crystal; system; functional; remark; magnetic moment of the Co solute [μ_B]
Co guest atoms at the symmetric (112̄1)[11̄00] tilt boundary of hcp Ru; substitutional at Ru site, 1.19 solute atoms/nm²; LDA; the functionals differ on the solute's moment; 0.00
Co solute at the bcc W Σ7 (321)[1̄11] STGB; substitutional at W site, 1.06 solute atoms/nm²; r²SCAN; the functionals differ on the solute's moment; 1.40
CsCl-type NiAl Σ3 (112)[11̄0] symmetric tilt boundary with Co replacing Ni; solute concentration per unit boundary area: 1.24 nm⁻²; LDA; "the solute's site lies off the boundary plane; the functionals differ on the solute's moment"; 0.00
Co substituting for Si at the (011) twin boundary in C54 TiSi₂; 0.88 at./nm² of solute, a < b < c; LDA; the functionals differ on the solute's moment; 0.01
CsCl-type RuAl Σ3 (112)[11̄0] symmetric tilt boundary with Co replacing Ru; solute concentration per unit boundary area: 1.15 nm⁻²; r²SCAN; the functionals differ on the solute's moment; 1.72
Co at the Σ5 (001) twist grain boundary in fcc Rh; substituting for Rh, 1.38 solute atoms per nm²; LDA; -; 1.45
Co substituting for Al at the (101)[010] symmetric tilt grain boundary in θ-CuAl₂; solute concentration per unit boundary area: 4.34 nm⁻²; r²SCAN; "a lower structure of the clean boundary exists; the functionals differ on the solute's moment"; 0.99
Co at the Σ27 (115)[1-10] symmetric tilt grain boundary in fcc Cu; substitutional at Cu site, 3.01 solute atoms/nm²; PBEsol; "may depend on the cell's size; the solute's site lies off the boundary plane"; 1.53
Co at the Σ5 (210)[001] symmetric tilt grain boundary in fcc Ir; substituting for Ir, 3.03 solute atoms per nm²; PBEsol; -; 1.34
cobalt on the Si sublattice at the Σ11 (113)[11̄0] symmetric tilt grain boundary in fluorite CoSi₂; solute concentration per unit boundary area: 2.13 nm⁻²; LDA; the functionals differ on the solute's moment; 0.00